Calculated properties

DFT (PBE) predicts that ScAl2InN4 (Cm) has a low-frequency dielectric constant of 72. DFT (PBE) gives a two-dimensional (2D) nanosheet of MoReS4 (Pmma) (2 ML) a calculated bandgap of 0.0 eV.